Formula; System; Theory; Remark; Result
cubic CeO2; Ag substituting for Ce; r2SCAN; the spin is unsure; "number of unpaired spins in charge state +4 1; number of unpaired spins in charge state -1 0.0; number of unpaired spins in charge state -2 1; number of unpaired spins in charge state -3 0.0; m_loc(Ag), q = +4, PAW-sphere projection 0.00 Bohr magnetons; m_loc(Ag), q = -2, PAW-sphere projection 0.42 Bohr magnetons"
gas-phase protolysis MoHCp(CO)3 + N2H4 → MoH(NH2NH)(CO)3 + CpH; -; r2SCAN-D4//ωB97X-D3(BJ); "the same calculation in ωB97M-V missed its lab check on activation energies; the saddle lies below the separated products"; activation enthalpy at 298 K relative to the separated reactants on the singlet surface 92.7 kJ mol⁻¹
organosilicate glass (SiCOH) with one methyl group to three Si (modelled as Si30C10O55H30); reaction Si-O + H2S → Si-SH + H-O of one molecule with one Si-O bond, at one 1.62 Å bond picked as typical, with the attacked Si bonded to 4 O, and the leaving O to 2 Si at an angle of 137° to the bond; r2SCAN on r2SCAN+rVV10 geometries; "the same calculation in r2SCAN+rVV10 missed its lab check on reaction energies; the glass is a bond-switching model; the attacked bond doesn't fully break"; energy of the product minus that of the free molecule plus the empty glass 1.77 eV
a-In-Zn-O (cation ratio In:Zn = 1:5); "O atom (neighbours Zn at 1.87 Å (which has 3 O), Zn at 1.95 Å (3 O), Zn at 1.98 Å (4 O); 3.16 Å from the defect) at an O vacancy with one H 2.0 Å away (charge 0; as H on metal; the missing O was bonded to 4 Zn; the metals nearest to the vacant site are Zn at 1.9 Å, Zn at 1.9 Å, Zn at 2.3 Å, Zn at 2.4 Å and Zn at 3.4 Å)"; LAK on r2SCAN geometries; "a learned potential made the glass; it may ionize in a larger cell; this form is never the stable one in HSE06"; "spin-up minus spin-down s-electron count in the atomic PAW sphere 0.008 electrons; atomic p spin population (PAW sphere) 0.061 electrons"
Si–O bond cleavage in SiH(GeH3)2-OH (a cluster model of SiGe) by HF together with H3O⁺ in aqueous solution; 3 additional explicit water molecules, 1 M preassociated etchant, associative pathway; PBE0-D3(BJ)/SMD//B3LYP-D4; this method missed its lab check; "complexation free energy at 25 °C (reactant complex minus separated reactants) 12.5 kJ mol⁻¹; free energy of activation from the separated reactants to the first transition state at 25 °C (Si–F bond formation with 3 hydrogen transfers) 47.6 kJ mol⁻¹; ΔG(separated reactants → intermediate adduct) at 25 °C 22.6 kJ mol⁻¹; free energy of the product complex with respect to the isolated reactants at 25 °C 8.5 kJ mol⁻¹"
O_i near the a-Al2O3/a-InGaZn4O7 interface; 0.3 Å from interface 2 in a-Al2O3, bonded to 3 Al for q = 0 and to 3 Al for q = -2; HSE06; "one site in one model; the defect moves or rebonds away from this site; not converged with the cell's size; this method missed its lab check"; "0/-2 trap level above the valence band edge of amorphous InGaZn4O7 1.64 eV; conduction band minimum of amorphous InGaZn4O7 minus the (0/-2) charge transition level 0.84 eV; 0/-2 trap level above the valence band edge of amorphous Al2O3 1.61 eV; conduction band minimum of amorphous Al2O3 minus the (0/-2) charge transition level 3.83 eV"
defect complex of N_O and H near the interface of amorphous Al2O3 on amorphous In3GaZn2O8; 6.9 Å from interface 1 on the amorphous In3GaZn2O8 side; r2SCAN; "one site in one model; not checked against measurements"; "binding energy with respect to atomic H (positive = exothermic binding), q = 0 → 0 4.80 eV; energy released on binding a free H atom, with the Fermi level at the conduction-band minimum of amorphous In3GaZn2O8 3.99 eV"
Al(dmap)I2 adsorbed on Al-terminated NiAl(100); dmap: 1-dimethylamino-2-propoxide; optB88-vdW//rev-vdW-DF2; "the same calculation in rev-vdW-DF2 missed its lab check; some starts fell apart, so it may be short-lived"; "surface binding energy of the adsorbate, Eb (negative if bound) -3.07 eV; formation energy relative to Al(s), CH4(g), H2O(g), NH3(g), HI(g) and H2(g) -2.62 eV"
Mn at the Σ7 (321) symmetric tilt boundary with a [-111] tilt axis in bcc molybdenum; on Mo sites, solute coverage 2.69 atoms/nm²; LDA + Landauer transport; "the same calculation in r2SCAN missed its lab check on pure metals' clean boundaries; the solute changed the boundary's structure; the functionals differ widely on the added resistance; what a magnetic solute adds depends strongly on the functional; the functionals differ on the solute's moment; may not be converged; its magnetic state is unsure"; "spin-up areal resistance 1.48 fΩ m²; specific resistance, ↓ spin channel only 1.48 fΩ m²"
NH2NH on (211)-oriented rhodium with a preadsorbed MeCp density of 1.7 × 10¹⁴ cm⁻²; A = 1.78 nm²; optB88-vdW//rev-vdW-DF2; "the same calculation in rev-vdW-DF2 missed its lab check on clean surfaces; the layer has a lower arrangement that the search missed; the clean surface was searched harder than the layer; the clean surface's cell may differ in width"; shift in adsorption energy vs. the clean surface (positive if weaker) 0.19 eV
SiH3SiH2 on Si-terminated NbSi2(10-12) with 9.1 Cl atoms per nm² preadsorbed; A = 1.53 nm²; rev-vdW-DF2; "this method missed its lab check on clean surfaces; the surface itself rearranges; the layer rearranges into a higher form than its reference, and a lower one may exist; an adsorbed state may be short-lived; the layer has a lower arrangement that the search missed; the search may have missed a lower arrangement of the layer; may include a further rebuilding of the surface; the clean surface was searched harder than the layer"; shift in adsorption energy vs. the clean surface (positive if weaker) 1.43 eV
cubic boron nitride; B_N, total spin moment of 0 μB in the +4 charge state and 1 μB in the +3 charge state; r2SCAN; "one charge is never the lowest (negative U); an unsure charge correction; such values missed their lab check"; "E(q = +4, Req of q = +3) − E(q = +4, Req of q = +4) 1.50 eV; Huang-Rhys parameter for charge state +4, from the relaxed geometry of charge state +3 20; effective vibrational energy ħΩ of the charge +4 state along the +4/+3 configuration coordinate 72 meV; E(q = +3, Req of q = +4) − E(q = +3, Req of q = +3) 1.71 eV; Huang-Rhys parameter for charge state +3, from the relaxed geometry of charge state +4 23; effective vibrational energy ħΩ of the charge +3 state along the +4/+3 configuration coordinate 71 meV"
pristine Ta-terminated θ-TaN (0001) surface; ordered monolayer of the amine C6H7N (R-NH2 → RNH2*, R = phenyl); optB88-vdW on rev-vdW-DF2 geometries; "not checked against measurements; the uncoated surface has a lower, rebuilt form; a small difference, which magnifies errors; at one density or more, a ring has leant over, and binds through its carbons"; "reaction energy ΔEr per molecule inserted into the monolayer (from 3.36 to 3.84 molecules/nm², negative if downhill) 1.7 eV; reaction energy ΔEr per molecule inserted into the monolayer (from 3.84 to 4.48 molecules/nm², negative if downhill) -1.7 eV"
hydroxylated α-cristobalite SiO2(101) (single silanols, 4.9 OH/nm²); band of the bend of OH bonded to Si (one mode per cell) at the reacting site after the step O-H* + Ir(EtCp)(cod) → O-Ir(cod)* + EtCpH (cod = 1,5-cyclooctadiene), simulation cell of 1.6 nm²; PBEsol; "not checked against measurements; another conformer than in r2SCAN+rVV10; the product may have lower forms; rough, from few k-points"; integrated IR absorption intensity per cell, summed over both in-plane polarisations 4.6 km/mol
bare (-111) surface of the monoclinic polymorph of ZrO2; ordered monolayer of the carboxylic acid C7H5F9O2 (R-COOH → RCOO* + H*, R = 1H,1H,2H,2H-perfluorohexyl, H* on a surface anion), 1-molecule cell, 2.25 molecules/nm²; r2SCAN+rVV10 on rev-vdW-DF2 geometries; "this kind of calculation missed its lab check; such changes were mostly too negative"; coating-induced vacuum level shift without band bending -0.67 eV
SiH3N(CH3)2 on the Co/Si-terminated (100) surface of CoSi at an initial Cl coverage of 8.5 atoms nm⁻²; A = 1.17 nm²; rev-vdW-DF2; "this method missed its lab check on clean surfaces; the surface itself rearranges"; surface binding energy of the adsorbate, Eb (negative if bound) -0.42 eV